First-principles data

1. nickel monosilicide (Pnma, orthorhombic), vanadium on the Si site: RPBE (remark: not checked against measurements; it's magnetic in only some functionals) defect formation energy relative to the lowest-energy V site at the Ni-rich limit where a native defect becomes spontaneous 0.00 eV, defect formation energy relative to the lowest-energy V site at the Si-rich limit where a native defect becomes spontaneous 3.10 eV, defect formation energy relative to the lowest-energy V site, with chemical potentials halfway between their extremes 1.23 eV
2. bare (110) face of tungsten, reaction [C7H5O]* + MoCl5 → Cl* + [C7H5O]MoCl4* at a full inhibitor layer of benzaldehyde (bound by benzaldehyde → C7H5O* + ½ H2; 2.0 per nm²), 1.48 nm² surface unit cell, gas-phase pressure of 10 Pa: transition-state theory on optB88-vdW//r2SCAN+rVV10 (remark: not checked against measurements; with estimated vibrations) activation energy of the reaction from the adsorbed state, from the local Arrhenius slope at 400 °C 1.08 eV, lg(k/s⁻¹) for the reaction starting from the adsorbed state, 400 °C 5.1, log10 of the rate constant of the reverse reaction in s⁻¹ at 400 °C 4.1, log10(forward TOF / s⁻¹) at 400 °C, without the back reaction 3.9
3. Ga–N bond cleavage in Ga(OH)2(H2O)-NHGa(OH)2(H2O) (a cluster model of GaN) by HF2⁻ in aqueous solution, 3 additional explicit water molecules, 1 M etchant, alternative to the lowest pathway found, incoming group binds to the metal first: r2SCAN-D4/SMD//B3LYP-D4 (remark: this method missed its lab check; the metal has fewer neighbors than in many solids, so may react far more easily than its film; the metal may hold too few waters; ωB97M-V's barriers on metals are below measured ones; forms with a further bridge, which can be much lower, were left out) effective activation Gibbs energy at 25 °C (maximum rise above the lowest preceding minimum, reactants included) 61.5 kJ mol⁻¹
4. amorphous HfO2 with 6.7 OH per 100 Å² of surface, reaction [C5H7O2]* + HfCp2Cl2 → Cl* + [C5H7O2]Hf(C5H5)2Cl* (HfCp2Cl2 = dichlorobis(cyclopentadienyl)hafnium) at a full inhibitor layer of acetylacetone (enol) (bound by Hacac + OH* → C5H7O2* + H2O; 3.3 per nm²), less one molecule per cell,, 1.19 nm² surface unit cell, gas-phase pressure of 10 Pa: transition-state theory on ωB97M-V//r2SCAN+rVV10 (remark: not checked against measurements; one patch of a glass that a learned potential made; the product can fall back, so it assumes a further step that takes 1 s; with estimated vibrations) log10 of the net rate per site in s⁻¹ at 150 °C, ignoring competing reactions -12.2, log10 of the net rate per site in s⁻¹ at 250 °C, ignoring competing reactions -12.5, log10 of the net rate per site in s⁻¹ at 350 °C, ignoring competing reactions -12.6
5. adsorbate-free Mo (110) facet, Si atom (in C5H13O2Si; bonded to 2 O and C, and to 2 Mo of the surface) of reacted Si(nPr)(OMe)3 (split into C5H13O2Si (on Mo) and CH3O (on Mo)), areal coverage of 0.65 per square nanometer: r2SCAN ΔSCF on r2SCAN+rVV10 geometries (remark: not checked against measurements; other products may be lower) core-level Si 2p3/2 binding-energy shift (relative to Si bonded to 3 O and C in gaseous Si(nPr)(OMe)3, after adding the adsorbate-free surface's work function) -1.63 eV, initial-state part of the Si 2p3/2 shift (relative to Si bonded to 3 O and C in gaseous Si(nPr)(OMe)3, after adding the adsorbate-free surface's work function) 1.39 eV, final-state (screening) part of the Si 2p3/2 shift (relative to Si bonded to 3 O and C in gaseous Si(nPr)(OMe)3, after adding the adsorbate-free surface's work function) -3.02 eV
6. N_O defect in a-In-Ga-Zn-O with a cation ratio of In:Ga:Zn = 3:2:1, O site with d(O–Ga) = 1.97 Å and d(O–In) = 2.12, 2.19, 2.22 Å in the defect-free cell: HSE06 (relaxed in HSE06) (remark: a learned potential made the glass; not checked against measurements, and a related check on crystals missed; one site in one model) U_eff 0.48 eV
7. CHCHCHC* decomposition to CCHCHC* + H* on IrAl(110): non-spin-polarized r2SCAN+rVV10//rev-vdW-DF2 (remark: the same calculation in rev-vdW-DF2 missed its lab check; these minima needn't be the lowest) ETS − E_min, with min the local minimum just before the transition state 0.276 eV, reverse reaction barrier, Eb,rev, from the minimum reached by downhill relaxation from the TS to the product side 0.462 eV
8. InGaZnO4 quenched into the amorphous state at 270 K ps⁻¹, O atom (bonded to 1 In and 2 Ga; 3.78 Å from the defect) at an O vacancy (charge +2; the missing O was bonded to 1 Ga and 2 Zn; nearest metals Zn at 2.2 Å, Zn at 2.4 Å, Ga at 2.5 Å, Ga at 2.7 Å and Ga at 2.7 Å): LAK on r2SCAN geometries (remark: such values missed their lab check; a learned potential made the glass; includes a lasting rearrangement of the glass) electric quadrupole coupling constant C_Q of the O-17 nucleus 4.47 MHz
9. Mo adatom on Mo/Si-terminated A15 Mo3Si(100), without reconstruction, thermodynamically most stable termination: RPBE + transition-state theory with r2SCAN vibrations (remark: the same calculation in r2SCAN missed its lab check on pure metals' adatoms) log₁₀ defect diffusivity (cm²/s) at 300 °C along the faster of two perpendicular in-plane axes -16.1, log10 of the surface mass-transport diffusivity δD (cm³/s) at 100 °C along the faster of two perpendicular surface axes of the stoichiometric crystal -47.6, log10 of the surface mass-transport diffusivity δD (cm³/s) at 300 °C along the faster of two perpendicular surface axes of the stoichiometric crystal -34.4, log10 of the surface mass-transport diffusivity δD (cm³/s) at 400 °C along the faster of two perpendicular surface axes of the stoichiometric crystal -30.7
10. dissociation of adsorbed CH3CH2C into CH3CHC* and H* on Al-terminated RuAl(100): RPBE//rev-vdW-DF2 (remark: not checked against measurements) surface reaction energy ΔE, each adsorbate in its own cell 0.09 eV
11. adsorbate-free Cu (111) facet, surface Cu atom (bonded to 9 Cu, and to Ge of the adsorbate; level with the adsorbate-free surface's top heavy atom; one of 3 alike) beside reacted GeH2 (split into Ge (on Cu) and 2 × H (on Cu)), areal coverage of 1.14 per square nanometer: RPBE ΔSCF on r2SCAN+rVV10 geometries (remark: its lab check passed, but had no case like this; other products may be lower) Cu 2p3/2 core-electron binding energy (CEBE) from EF on a scale anchored to one measured line 932.89 eV, Cu 2p3/2 BE shift from the substrate signal 0.08 eV
12. Sc,F-codoped monoclinic HfO2 (P21/c) with Sc on 12.5% of cation sites and F on 6.25% of anion sites, stress-free, Hf28Sc4O60F4 SQS supercell, one configuration: r2SCAN+rVV10 (remark: not checked against measurements) orientationally averaged ε∞ 4.44